| Compound | Symmetry | Functional | Result |
|---|---|---|---|
| yttrium aluminum boride Y2AlB2 | Cmmm | DFT (r2SCAN) | C44 118 GPa; C55 117 GPa; C66 115 GPa |
| yttrium scandium silicide YSc2Si4 | Immm | DFT (r2SCAN) | C11 218 GPa; C12 74.8 GPa; C13 41.4 GPa; C22 162 GPa; C23 43.8 GPa; C33 244 GPa |
| CdI2-type iridium ditelluride | - | r²SCAN+rVV10 | C11 134 GPa; C12 78.1 GPa; C13 34.7 GPa; C33 67.6 GPa; C44 25.8 GPa; C14 -9.5 GPa |
| C17H14O3 | Cmc21 | r²SCAN+rVV10 | C44 5.6 GPa; C55 3.6 GPa; C66 5.1 GPa |
| yttrium copper silicide Y3CuSi3 | C2/m | DFT (r2SCAN) | C44 85.7 GPa; C55 58.6 GPa; C66 71.6 GPa; C15 -3.8 GPa; C25 6.3 GPa; C35 4.3 GPa |
| Mg3Cu2Zn7 intermetallic | R-3m | DFT (r2SCAN) | C11 155 GPa; C12 52.9 GPa; C13 44.3 GPa; C33 178 GPa; C44 52.7 GPa; C14 6.5 GPa |
| Cu4MnSi2S7 | C2 | DFT (r2SCAN) | C11 130 GPa; C12 69.9 GPa; C13 53.4 GPa; C22 115 GPa; C23 70.8 GPa; C33 133 GPa |
| gold indium selenide AuInSe2 | P-1 | r²SCAN+rVV10 | C45 1.1 GPa; C46 -3.5 GPa; C56 -0.2 GPa |
| InSb3Te6 | P21/m | r²SCAN+rVV10 | C46 -5.1 GPa |
| C7H14NNaO9P2 | P-1 | r²SCAN+rVV10 | C24 0.4 GPa; C25 0.2 GPa; C26 -2.7 GPa; C34 3.9 GPa; C35 3.8 GPa; C36 7.7 GPa |
| hafnium gold antimonide Hf6AuSb2 | P-62m | DFT (r2SCAN) | C11 224 GPa; C12 95.4 GPa; C13 100 GPa; C33 169 GPa; C44 78.7 GPa |
| La3AlO6 | Cmc21 | DFT (r2SCAN) | C11 195 GPa; C12 73.2 GPa; C13 91.5 GPa; C22 189 GPa; C23 93.4 GPa; C33 234 GPa |
| niobium iron silicide NbFeSi | Pnma | DFT (r2SCAN) | C11 329 GPa; C12 167 GPa; C13 91.3 GPa; C22 270 GPa; C23 121 GPa; C33 295 GPa |
| TlPuH2Br8 | P-1 | r²SCAN+rVV10 | C11 16.3 GPa; C12 6.2 GPa; C13 7.7 GPa; C22 18.5 GPa; C23 7.6 GPa; C33 24.1 GPa |
| yttrium aluminum germanide Y2Al3Ge | Pmm2 | DFT (r2SCAN) | C11 74.4 GPa; C12 46.7 GPa; C13 49.5 GPa; C22 176 GPa; C23 56.8 GPa; C33 179 GPa |
| Ra2B2O5 | P-1 | DFT (r2SCAN) | C24 -3.8 GPa; C25 -1.0 GPa; C26 14.5 GPa; C34 -25.2 GPa; C35 5.7 GPa; C36 5.1 GPa |